Simulation summary

* BaAg2Si [R3m, No. 160]: MACE-MPA-0 (machine-learned potential) bulk elastic modulus 41 GPa